pristine RuAl(110), Cl atom (bonded to H, and to Ru of the surface) of intact adsorbed HCl, adsorption density 1.00 nm⁻² | r2SCAN+rVV10 (remark: at best metastable, as a reacted form is lower) | bond length Cl-H 1.29 Å | bond length Cl-Ru (to the surface) 2.56 Å | height above the adsorbate-free surface's top heavy atom 2.7 Å